When thermal ALD of Al3Ti on Al-terminated Al3Ti(110) from TiCl4, then Al(CH3)3, then H2 (doses: 10 Pa for 2 s then 100 Pa for 10 s then 100 Pa for 10 s, with 5 s purges) is calculated with a mean-field microkinetic model on optB88-vdW//rev-vdW-DF2 (worse than guessing on published processes) (remark: this model missed its lab check; saturation is unsure, as dense layers rebuild the surface; etching, with solid TiC favoured; that may be false, as this functional puts deposition too far uphill), the net Al loading per cycle at T = 300 °C is -4.4 atoms/nm² and the net Ti loading per cycle at T = 300 °C is -1.5 atoms/nm².

When thermal ALD of RuAl on Al-terminated RuAl(100) from Ru(Me-amd)2(CO)2, then AlCl3, then H2 (doses: 10 Pa for 2 s then 100 Pa for 10 s then 100 Pa for 10 s, with 5 s purges, Me-amd: N,N'-dimethylacetamidinate) is calculated with a mean-field microkinetic model on r²SCAN+rVV10//rev-vdW-DF2 (worse than guessing on published processes) (remark: this model missed its lab check; depends on steps whose barriers are unknown; growth from the precursor alone may be false; the precursor already loosens a ligand as it lands; the model has no sink for the precursor's carbon, so any that stays limits growth; self-limited growth, off the film's composition, with solid C favoured; not yet steady), the net Al loading per cycle at T = 400 °C is 0.16 atoms/nm² and the net Ru loading per cycle at T = 400 °C is 0.24 atoms/nm².